## Mg3La in P63/mmc, (0001) surface, 5.2 Å film
vdW-DF-C09 results
WF: 2.56 eV

## VCo2Ga3(110) in P4/mmm, No. 123, 7.9-Å-thick slab
PBEsol results
WF: 4.66 eV

## MoFe2Al(110) in Fm-3m, No. 225, 6.1-Å-thick slab
PBEsol results
remark: not the ground state
WF: 4.75 eV

## SrAgVTe3 in P21/m, (001) surface, 9.4 Å film
LDA results
WF: 4.87 eV

## Ca3AgGa3Sn2(10-10) in P-62m, No. 189, 12.5-Å-thick slab
PBEsol results
WF: 3.21 eV

## BaMnCoP2(100) in I-4m2, No. 119, 3.8-Å-thick slab
HSE06 results
remark: doubtful
WF: 3.76 eV

## ScPdIn2 in C2/m, (110) surface, 4.5 Å film
HSE12 results
WF: 3.97 eV

## Sc2GaSn3, (001) film, about 8 Å thick (on the ordered crystal's own axes), with Zn for the outermost Sn
HSE06 results
WF: 3.17 eV

## BaCa3Ge2 in Pmc21, (110) surface, 4.3 Å film
PBEsol results
remark: doubtful
WF: 2.25 eV

## Pd7ZnSb2As2 in I4/mmm, (100) surface, 8.0 Å film
r2SCAN results
WF: 4.55 eV

## WCr, thin film exposing the (001) face, thickness: approx. 12 Å
r2SCAN results
WF: 4.30 eV

## TiMo2Al2(100) in P4/mbm, No. 127, 6.7-Å-thick slab
HSE06 results
WF: 4.12 eV

## hexagonal ZrO(10-11) in P-62m, No. 189, 10.4-Å-thick slab
r2SCAN results
WF: 3.14 eV

## ZnAl(110) in P4/mmm, No. 123, 6.0-Å-thick slab
rev-vdW-DF2 results
WF: 4.45 eV

## MgPtIn, thin film exposing the (100) face, approx. thickness 14 Å, Sn instead of the outermost In
r2SCAN results
WF: 4.10 eV

## LaPt3Al2(110) in Cmcm, No. 63, 19.0-Å-thick slab
PBEsol results
WF: 3.85 eV

## SrLaZn2Si2(11-20) in P-3m1, No. 164, 10.5-Å-thick slab
TASK results
WF: 2.98 eV

## D022 WNi3(100), 8.9-Å-thick slab
r2SCAN results
WF: 4.95 eV

## NdNi2Sb2 in P4/nmm, (100) surface, 4.4 Å film
PBEsol results
WF: 4.20 eV

## Ta8Ni(110) in I4/mmm, No. 139, 13.5-Å-thick slab
optB88-vdW results
WF: 4.52 eV

## Au2AgZn(110) in P4/mmm, No. 123, 4.2-Å-thick slab
WC results
remark: doubtful
WF: 4.59 eV

## Ta2NbWC3(11-20) in R3m, No. 160, 4.6-Å-thick slab
HSE06 results
WF: 3.99 eV

## Ti2RuAu in P4/mmm, (110) surface, 10.7 Å film
HSE12s+SOC results
WF: 4.38 eV

## Ni4CuSe8(001) in F-43m, No. 216, 9.9-Å-thick slab
HSE06 results
WF: 5.50 eV

## La2Al2Se, thin film exposing the (11-20) face, roughly 9 angstroms thick, using the ordered phase's crystallographic axes, outermost lanthanum atoms replaced by yttrium
PBEsol results
WF: 3.86 eV

## Ti5Mo in P-1, (110) surface, 10.5 Å film
mTASK results
WF: 3.31 eV

## CoNbGe2(100) in P4/nmm, No. 129, 7.4-Å-thick slab
HSE06 results
WF: 4.42 eV

## BaIn2Ir4Sn4(001) in I-42m, No. 121, 9.6-Å-thick slab
sX-LDA results
remark: doubtful: the k-mesh, or the interpolation on it, may be too coarse
WF: 4.61 eV

## NpOs2Si2(100) in I4/mmm, No. 139, 4.1-Å-thick slab
PBEsol results
WF: 4.47 eV

## CaFe2SiP(100) in I4mm, No. 107, 7.7-Å-thick slab
MGGAC results
remark: doubtful
WF: 3.89 eV

## Ni5As2(110) in Ibam, No. 72, 10.3-Å-thick slab
BEEF-vdW results
WF: 4.79 eV

## RhPd in P3m1, (11-20) surface, 8.1 Å film
r2SCAN+SOC results
WF: 4.64 eV